Relaxed structures from a DFT study of InP (P63mc); wurtzite structure, in shear on (0001) along [1-100]

They can include metastable forms, forms that only their symmetry keeps from distorting, and reference structures, such as a clean host or a free molecule. Many lattices were held, and may come from another functional.

The crystal (InP), relaxed in r2SCAN with its shear strain held at 1.4% and its other strains free:
{"group": "Cm", "cell": {"a": 7.218, "b": 4.169, "c": 6.846, "beta": 90.8}, "sites": [["In", "2a", 0.1661, 0.5, 0.4987], ["In", "2a", 0.3327, 0, 0.9987], ["P", "2a", 0.1674, 0.5, 0.1243], ["P", "2a", 0.3339, 0, 0.6243]]}

The crystal (InP), relaxed in r2SCAN with its shear strain held at 3.5% and its other strains free:
{"group": "Cm", "cell": {"a": 7.214, "b": 4.17, "c": 6.849, "beta": 92.0}, "sites": [["In", "2a", 0.1651, 0.5, 0.4986], ["In", "2a", 0.3319, 0, 0.9986], ["P", "2a", 0.1685, 0.5, 0.1244], ["P", "2a", 0.3345, 0, 0.6244]]}

The crystal (InP), relaxed in r2SCAN with its shear strain held at 7% and its other strains free:
{"group": "Cm", "cell": {"a": 7.198, "b": 4.175, "c": 6.862, "beta": 94.0}, "sites": [["In", "2a", 0.163, 0.5, 0.4983], ["In", "2a", 0.3309, 0, 0.9984], ["P", "2a", 0.1713, 0.5, 0.1248], ["P", "2a", 0.3348, 0, 0.6245]]}

The crystal (InP), relaxed in r2SCAN with its shear strain held at 10.5% and its other strains free:
{"group": "Cm", "cell": {"a": 7.169, "b": 4.183, "c": 6.884, "beta": 95.99}, "sites": [["In", "2a", 0.1607, 0.5, 0.4976], ["In", "2a", 0.3301, 0, 0.998], ["P", "2a", 0.1748, 0.5, 0.1256], ["P", "2a", 0.3344, 0, 0.6248]]}

The crystal (InP), relaxed in r2SCAN with its shear strain held at 14% and its other strains free:
{"group": "Cm", "cell": {"a": 7.131, "b": 4.193, "c": 6.914, "beta": 97.97}, "sites": [["In", "2a", 0.1579, 0.5, 0.4967], ["In", "2a", 0.3295, 0, 0.9974], ["P", "2a", 0.1794, 0.5, 0.1269], ["P", "2a", 0.3332, 0, 0.625]]}

The crystal (InP), relaxed in r2SCAN with its shear strain held at 17.5% and its other strains free:
{"group": "Cm", "cell": {"a": 7.085, "b": 4.207, "c": 6.948, "beta": 99.93}, "sites": [["In", "2a", 0.1547, 0.5, 0.4955], ["In", "2a", 0.3291, 0, 0.9968], ["P", "2a", 0.1848, 0.5, 0.1286], ["P", "2a", 0.3314, 0, 0.6252]]}

The crystal (InP), relaxed in r2SCAN with its shear strain held at 21% and its other strains free:
{"group": "Cm", "cell": {"a": 7.032, "b": 4.222, "c": 6.988, "beta": 101.87}, "sites": [["In", "2a", 0.1507, 0.5, 0.4939], ["In", "2a", 0.3292, 0, 0.9961], ["P", "2a", 0.1915, 0.5, 0.1309], ["P", "2a", 0.3287, 0, 0.6251]]}

The crystal (InP), relaxed in r2SCAN with its shear strain held at 24.5% and its other strains free:
{"group": "Cm", "cell": {"a": 6.982, "b": 4.234, "c": 7.028, "beta": 103.8}, "sites": [["In", "2a", 0.1461, 0.5, 0.492], ["In", "2a", 0.3293, 0, 0.9954], ["P", "2a", 0.1989, 0.5, 0.1339], ["P", "2a", 0.3257, 0, 0.6248]]}

The crystal (InP), relaxed in r2SCAN with its shear strain held at 28% and its other strains free:
{"group": "Cm", "cell": {"a": 6.935, "b": 4.241, "c": 7.073, "beta": 105.72}, "sites": [["In", "2a", 0.1408, 0.5, 0.4896], ["In", "2a", 0.3297, 0, 0.9946], ["P", "2a", 0.2069, 0.5, 0.1374], ["P", "2a", 0.3226, 0, 0.6244]]}

The crystal (InP), relaxed in r2SCAN with its shear strain held at 35% and its other strains free:
{"group": "Cm", "cell": {"a": 6.874, "b": 4.227, "c": 7.181, "beta": 109.49}, "sites": [["In", "2a", 0.1677, 0.5, 0.0076], ["In", "2a", 0.3736, 0, 0.516], ["P", "2a", 0.1838, 0.5, 0.3761], ["P", "2a", 0.2748, 0, 0.8544]]}

The crystal (InP), relaxed in r2SCAN with its shear strain held at 38.5% and its other strains free:
{"group": "Cm", "cell": {"a": 6.913, "b": 4.177, "c": 7.24, "beta": 111.34}, "sites": [["In", "2a", 0.1557, 0.5, 0.008], ["In", "2a", 0.3942, 0, 0.5195], ["P", "2a", 0.1933, 0.5, 0.3782], ["P", "2a", 0.2568, 0, 0.8483]]}

The crystal (InP), relaxed in r2SCAN with its shear strain held at 31.5% and its other strains free:
{"group": "Cm", "cell": {"a": 6.896, "b": 4.241, "c": 7.124, "beta": 107.62}, "sites": [["In", "2a", 0.1348, 0.5, 0.4871], ["In", "2a", 0.3303, 0, 0.9935], ["P", "2a", 0.2153, 0.5, 0.1412], ["P", "2a", 0.3196, 0, 0.6242]]}

The crystal (InP), relaxed in PBEsol with its shear strain held at 1.4% and its other strains free:
{"group": "Cm", "cell": {"a": 7.184, "b": 4.15, "c": 6.812, "beta": 90.8}, "sites": [["In", "2a", 0.166, 0.5, 0.4988], ["In", "2a", 0.3326, 0, 0.9988], ["P", "2a", 0.1674, 0.5, 0.1242], ["P", "2a", 0.3339, 0, 0.6242]]}

The crystal (InP), relaxed in PBEsol with its shear strain held at 3.5% and its other strains free:
{"group": "Cm", "cell": {"a": 7.18, "b": 4.15, "c": 6.815, "beta": 92.0}, "sites": [["In", "2a", 0.165, 0.5, 0.4987], ["In", "2a", 0.3319, 0, 0.9987], ["P", "2a", 0.1686, 0.5, 0.1243], ["P", "2a", 0.3345, 0, 0.6243]]}

The crystal (InP), relaxed in PBEsol with its shear strain held at 7% and its other strains free:
{"group": "Cm", "cell": {"a": 7.163, "b": 4.155, "c": 6.83, "beta": 94.0}, "sites": [["In", "2a", 0.1631, 0.5, 0.4983], ["In", "2a", 0.3307, 0, 0.9983], ["P", "2a", 0.1712, 0.5, 0.1248], ["P", "2a", 0.335, 0, 0.6246]]}

The crystal (InP), relaxed in PBEsol with its shear strain held at 10.5% and its other strains free:
{"group": "Cm", "cell": {"a": 7.134, "b": 4.163, "c": 6.85, "beta": 95.99}, "sites": [["In", "2a", 0.1606, 0.5, 0.4976], ["In", "2a", 0.33, 0, 0.9979], ["P", "2a", 0.175, 0.5, 0.1256], ["P", "2a", 0.3345, 0, 0.6248]]}

The crystal (InP), relaxed in PBEsol with its shear strain held at 14% and its other strains free:
{"group": "Cm", "cell": {"a": 7.097, "b": 4.176, "c": 6.875, "beta": 97.97}, "sites": [["In", "2a", 0.1573, 0.5, 0.4966], ["In", "2a", 0.3297, 0, 0.9975], ["P", "2a", 0.18, 0.5, 0.127], ["P", "2a", 0.333, 0, 0.6248]]}

The crystal (InP), relaxed in PBEsol with its shear strain held at 17.5% and its other strains free:
{"group": "Cm", "cell": {"a": 7.049, "b": 4.19, "c": 6.908, "beta": 99.94}, "sites": [["In", "2a", 0.1536, 0.5, 0.4952], ["In", "2a", 0.3296, 0, 0.9969], ["P", "2a", 0.186, 0.5, 0.1289], ["P", "2a", 0.3308, 0, 0.6249]]}

The crystal (InP), relaxed in PBEsol with its shear strain held at 21% and its other strains free:
{"group": "Cm", "cell": {"a": 6.996, "b": 4.204, "c": 6.942, "beta": 101.89}, "sites": [["In", "2a", 0.1493, 0.5, 0.4935], ["In", "2a", 0.3297, 0, 0.9963], ["P", "2a", 0.193, 0.5, 0.1315], ["P", "2a", 0.328, 0, 0.6247]]}

The crystal (InP), relaxed in PBEsol with its shear strain held at 24.5% and its other strains free:
{"group": "Cm", "cell": {"a": 6.941, "b": 4.219, "c": 6.978, "beta": 103.84}, "sites": [["In", "2a", 0.1439, 0.5, 0.4913], ["In", "2a", 0.3304, 0, 0.9957], ["P", "2a", 0.2014, 0.5, 0.135], ["P", "2a", 0.3244, 0, 0.6241]]}

The crystal (InP), relaxed in PBEsol with its shear strain held at 31.5% and its other strains free:
{"group": "Cm", "cell": {"a": 6.855, "b": 4.224, "c": 7.053, "beta": 107.71}, "sites": [["In", "2a", 0.1285, 0.5, 0.4849], ["In", "2a", 0.3339, 0, 0.9942], ["P", "2a", 0.2219, 0.5, 0.1446], ["P", "2a", 0.3157, 0, 0.6223]]}

The crystal (InP), relaxed in PBEsol with its shear strain held at 35% and its other strains free:
{"group": "Cm", "cell": {"a": 6.843, "b": 4.202, "c": 7.099, "beta": 109.62}, "sites": [["In", "2a", 0.1632, 0.5, 0.007], ["In", "2a", 0.382, 0, 0.5191], ["P", "2a", 0.1882, 0.5, 0.3782], ["P", "2a", 0.2667, 0, 0.8497]]}

The crystal (InP), relaxed in PBEsol with its shear strain held at 28% and its other strains free:
{"group": "Cm", "cell": {"a": 6.893, "b": 4.226, "c": 7.016, "beta": 105.77}, "sites": [["In", "2a", 0.1373, 0.5, 0.4885], ["In", "2a", 0.3315, 0, 0.9949], ["P", "2a", 0.2106, 0.5, 0.1392], ["P", "2a", 0.3205, 0, 0.6234]]}

The crystal (InP), relaxed in RPBE with its shear strain held at 1.4% and its other strains free:
{"group": "Cm", "cell": {"a": 7.357, "b": 4.249, "c": 6.968, "beta": 90.8}, "sites": [["In", "2a", 0.1662, 0.5, 0.499], ["In", "2a", 0.3328, 0, 0.999], ["P", "2a", 0.1672, 0.5, 0.124], ["P", "2a", 0.3338, 0, 0.624]]}

The crystal (InP), relaxed in RPBE with its shear strain held at 3.5% and its other strains free:
{"group": "Cm", "cell": {"a": 7.353, "b": 4.25, "c": 6.972, "beta": 92.0}, "sites": [["In", "2a", 0.1652, 0.5, 0.4989], ["In", "2a", 0.3321, 0, 0.9989], ["P", "2a", 0.1683, 0.5, 0.1241], ["P", "2a", 0.3344, 0, 0.6241]]}

The crystal (InP), relaxed in RPBE with its shear strain held at 7% and its other strains free:
{"group": "Cm", "cell": {"a": 7.336, "b": 4.254, "c": 6.988, "beta": 94.0}, "sites": [["In", "2a", 0.1637, 0.5, 0.4985], ["In", "2a", 0.3308, 0, 0.9985], ["P", "2a", 0.1706, 0.5, 0.1245], ["P", "2a", 0.3349, 0, 0.6244]]}

The crystal (InP), relaxed in RPBE with its shear strain held at 10.5% and its other strains free:
{"group": "Cm", "cell": {"a": 7.31, "b": 4.262, "c": 7.012, "beta": 95.99}, "sites": [["In", "2a", 0.1617, 0.5, 0.4979], ["In", "2a", 0.33, 0, 0.9982], ["P", "2a", 0.1738, 0.5, 0.1253], ["P", "2a", 0.3346, 0, 0.6246]]}

The crystal (InP), relaxed in RPBE with its shear strain held at 14% and its other strains free:
{"group": "Cm", "cell": {"a": 7.276, "b": 4.272, "c": 7.043, "beta": 97.96}, "sites": [["In", "2a", 0.1594, 0.5, 0.4972], ["In", "2a", 0.3293, 0, 0.9977], ["P", "2a", 0.1777, 0.5, 0.1263], ["P", "2a", 0.3337, 0, 0.6249]]}

The crystal (InP), relaxed in RPBE with its shear strain held at 17.5% and its other strains free:
{"group": "Cm", "cell": {"a": 7.231, "b": 4.284, "c": 7.085, "beta": 99.91}, "sites": [["In", "2a", 0.1568, 0.5, 0.496], ["In", "2a", 0.3286, 0, 0.997], ["P", "2a", 0.1823, 0.5, 0.1278], ["P", "2a", 0.3323, 0, 0.6252]]}

The crystal (InP), relaxed in RPBE with its shear strain held at 21% and its other strains free:
{"group": "Cm", "cell": {"a": 7.184, "b": 4.296, "c": 7.129, "beta": 101.84}, "sites": [["In", "2a", 0.1538, 0.5, 0.4947], ["In", "2a", 0.328, 0, 0.9964], ["P", "2a", 0.1877, 0.5, 0.1296], ["P", "2a", 0.3304, 0, 0.6253]]}

The crystal (InP), relaxed in RPBE with its shear strain held at 24.5% and its other strains free:
{"group": "Cm", "cell": {"a": 7.133, "b": 4.308, "c": 7.179, "beta": 103.75}, "sites": [["In", "2a", 0.1501, 0.5, 0.493], ["In", "2a", 0.3277, 0, 0.9956], ["P", "2a", 0.1942, 0.5, 0.1321], ["P", "2a", 0.328, 0, 0.6253]]}

The crystal (InP), relaxed in RPBE with its shear strain held at 28% and its other strains free:
{"group": "Cm", "cell": {"a": 7.086, "b": 4.315, "c": 7.23, "beta": 105.65}, "sites": [["In", "2a", 0.1454, 0.5, 0.491], ["In", "2a", 0.3279, 0, 0.9949], ["P", "2a", 0.2015, 0.5, 0.135], ["P", "2a", 0.3252, 0, 0.625]]}

The crystal (InP), relaxed in RPBE with its shear strain held at 35% and its other strains free:
{"group": "Cm", "cell": {"a": 7.016, "b": 4.309, "c": 7.34, "beta": 109.4}, "sites": [["In", "2a", 0.1689, 0.5, 0.0067], ["In", "2a", 0.3693, 0, 0.5141], ["P", "2a", 0.1821, 0.5, 0.376], ["P", "2a", 0.2798, 0, 0.8572]]}

The crystal (InP), relaxed in RPBE with its shear strain held at 38.5% and its other strains free:
{"group": "Cm", "cell": {"a": 7.047, "b": 4.264, "c": 7.397, "beta": 111.26}, "sites": [["In", "2a", 0.1572, 0.5, 0.0069], ["In", "2a", 0.3897, 0, 0.5169], ["P", "2a", 0.1916, 0.5, 0.3783], ["P", "2a", 0.2615, 0, 0.8519]]}

The crystal (InP), relaxed in RPBE with its shear strain held at 31.5% and its other strains free:
{"group": "Cm", "cell": {"a": 7.045, "b": 4.317, "c": 7.284, "beta": 107.54}, "sites": [["In", "2a", 0.1392, 0.5, 0.4887], ["In", "2a", 0.3289, 0, 0.9942], ["P", "2a", 0.2099, 0.5, 0.1385], ["P", "2a", 0.3219, 0, 0.6246]]}
